Computed values

HSE06 on r²SCAN geometries predicts that a Zn atom (bonded to 4 O; 2.27 Å from the defect) at an O vacancy (charge +2; the missing O was bonded to 1 In and 2 Zn; nearest metals Zn at 1.9 Å, Zn at 2.3 Å, In at 2.4 Å, Zn at 3.3 Å and In at 3.3 Å) in a-InGaZnO4 obtained at a quenching rate of 270 K ps⁻¹ (remark: such values missed their lab check; a learned potential made the glass) has a quadrupole coupling C_Q of ⁶⁷Zn of -43.8 MHz.